Compound, System, Functional, "Interatomic distance d_B–O from the defect B, averaged over 3 adjacent O atoms [Å]", Total magnetic moment (spin contribution) [Bohr magnetons]
magnesium oxide (MgO), "B_Mg defect, q = 0, C3v", DFT-r2SCAN, 1.548, 1